fcc germanium, no spin | DFT-r2SCAN | density ρ: 6.34 g/cm3 | cohesive energy (E_coh): 3.30 eV/atom | density of states at the Fermi energy: 0.43 per eV per atom; vs lab value: Ge (Fd-3m): density = 5.323 g/cm³ (at STP), cohesive energy = 377 kJ/mol, or 3.91 eV per atom (atomisation enthalpy)
Cs2LiNbSe4 in Fddd | DFT-HSE06 | calculated band gap Eg: 2.69 eV
calcium orthostannate (Ca2SnO4) in Pbam | DFT-r2SCAN | highest zone-centre vibrational wavenumber excluding the longitudinal-optical (LO) shift: 623 cm⁻¹ | Raman efficiency of the most intense line between 120 and 400 cm⁻¹: 15.0 10⁻⁹ per cm and steradian | area of the dominant Raman band in the 120–400 cm⁻¹ window normalised to the whole-spectrum area: 6 % | combined scattering efficiency of all Raman peaks from 120 to 400 cm⁻¹ (longitudinal optical phonons omitted): 58.3 10⁻⁹ per cm and steradian
ScGa7N8 in Cm | DFT-HSE06 | calculated E_gap with SO coupling: 3.38 eV
Cr5Si (131) in Cmmm | DFT-r2SCAN | E_vac − EF: 4.74 eV
GaGe2Bi in I-42d | Boltzmann equation in r2SCAN+rVV10 | relative coherence contribution to the lattice thermal conductivity at 300 K (BTE, r2SCAN): 0.63 % | mean relative phonon linewidth at 300 K (BTE, r2SCAN): 0.72 %
BaZnTe2O7 (031) in Ama2 | DFT-r2SCAN | γ_surf: 0.76 J/m2
NiNb2O6 in C2/c | r2SCAN+U | E_f: -2.50 eV/atom